the copper tantalum fluoride Cu2TaF8 in P-3m1, #164 was studied in r²SCAN+U, where its real dielectric function ε1(633 nm) equals 2.1 and its imaginary part of the dielectric function at 633 nm equals 0.20.

Pd4BiAs in P21/m was studied in r²SCAN, where its real dielectric function ε1(633 nm) equals -4.3 and its imaginary part of the dielectric function at 633 nm equals 19.

Zr4GaSn intermetallic in P4/mcc, #124 was studied in r²SCAN, where its real dielectric function ε1(633 nm) equals 3.8 and its imaginary part of the dielectric function at 633 nm equals 17.

Within r²SCAN, Zr4Co3Ga16 in P4/mmm is found to have a real dielectric function ε1(633 nm) of 2.4 and an imaginary part of the dielectric function at 633 nm of 26.

Ba3Au4Zn2Al2 in P-3m1 was studied in r²SCAN, where its real dielectric function ε1(633 nm) equals -6.8 and its imaginary part of the dielectric function at 633 nm equals 13.

NiIrCuGa intermetallic in F-43m, #216 was studied in r²SCAN, where its real dielectric function ε1(633 nm) equals -4.1 and its imaginary part of the dielectric function at 633 nm equals 19.

Within r²SCAN, the uranium osmium carbide U2OsC2 in I4/mmm, #139 is found to have a real dielectric function ε1(633 nm) of 0.98 and an imaginary part of the dielectric function at 633 nm of 22.

Within r²SCAN, Sc2OsGa in P4/mmm is found to have a real dielectric function ε1(633 nm) of 13 and an imaginary part of the dielectric function at 633 nm of 32.

Li3Mg3In2 intermetallic in R3m, #160 was studied in r²SCAN, where its real dielectric function ε1(633 nm) equals 25 and its imaginary part of the dielectric function at 633 nm equals 39.

Within r²SCAN, SrCuAu4Ga2 intermetallic in R-3m, #166 is found to have a real dielectric function ε1(633 nm) of -10 and an imaginary part of the dielectric function at 633 nm of 18.

the yttrium manganese boride YMn3B2 in P6/mmm, #191 was studied in r²SCAN, where its real dielectric function ε1(633 nm) equals 2.2 and its imaginary part of the dielectric function at 633 nm equals 19.

Within r²SCAN, LaY2Cu4Ga2 intermetallic in C2/m, #12 is found to have a real dielectric function ε1(633 nm) of -11 and an imaginary part of the dielectric function at 633 nm of 14.

the zirconium zinc germanide ZrZnGe in I4/mmm, #139 was studied in r²SCAN, where its real dielectric function ε1(633 nm) equals 4.9 and its imaginary part of the dielectric function at 633 nm equals 17.

CaMg3Ni intermetallic in Cmmm, #65 was studied in r²SCAN, where its real dielectric function ε1(633 nm) equals -13 and its imaginary part of the dielectric function at 633 nm equals 16.

Within r²SCAN, the strontium iridium copper arsenide Sr2Ir3CuAs4 in P-4m2, #115 is found to have a real dielectric function ε1(633 nm) of -4.5 and an imaginary part of the dielectric function at 633 nm of 9.3.

Ca2NbIr3 in P63/mmc was studied in r²SCAN, where its real dielectric function ε1(633 nm) equals 0.65 and its imaginary part of the dielectric function at 633 nm equals 24.

BaMgRu2Ge2 in P4mm was studied in r²SCAN, where its real dielectric function ε1(633 nm) equals 7.8 and its imaginary part of the dielectric function at 633 nm equals 13.

Ca2Ir3InGa4 intermetallic in P-4m2, #115 was studied in r²SCAN, where its real dielectric function ε1(633 nm) equals -8.1 and its imaginary part of the dielectric function at 633 nm equals 16.

Within r²SCAN, ordered Ba0.5Sr0.5PdP in P-3m1, #164 is found to have a real dielectric function ε1(633 nm) of -0.01 and an imaginary part of the dielectric function at 633 nm of 5.7.

BaMgIn6 intermetallic in P4/mmm, #123 was studied in r²SCAN, where its real dielectric function ε1(633 nm) equals -6.5 and its imaginary part of the dielectric function at 633 nm equals 24.

CsCl-type LuHg was studied in r²SCAN, where its real dielectric function ε1(633 nm) equals 1.3 and its imaginary part of the dielectric function at 633 nm equals 18.

Within r²SCAN, the zirconium indium sulfide Zr5In3S in P63/mcm, #193 is found to have a real dielectric function ε1(633 nm) of 1.6 and an imaginary part of the dielectric function at 633 nm of 19.

Sc8C4O in R-3m, #166 was studied in r²SCAN, where its real dielectric function ε1(633 nm) equals 2.6 and its imaginary part of the dielectric function at 633 nm equals 13.

Within r²SCAN, the strontium copper zinc silicide Sr2CuZn4Si3 in P-4m2, #115 is found to have a real dielectric function ε1(633 nm) of 9.9 and an imaginary part of the dielectric function at 633 nm of 16.